Calculated properties

According to HSE06, tetragonal TiPtRu<sub>2</sub> in P4/mmm has a D(E) averaged from about 0.2 eV below to about 0.2 eV above E<sub>F</sub> of 0.802 states/eV per atom, a Fermi-surface average of v<sub>F</sub> of 5.007 10⁵ m/s, a Voigt–Reuss–Hill shear modulus of 151.3 GPa, a polycrystalline Young's modulus (Hill) of 385.1 GPa, a C11 of 430.3 GPa and a C12 of 193.4 GPa. At the AM05 level, trigonal Ir<sub>7</sub>Rh<sub>2</sub> in P-31m shows a D(E) averaged from about 0.2 eV below to about 0.2 eV above E<sub>F</sub> of 0.993 states/eV per atom.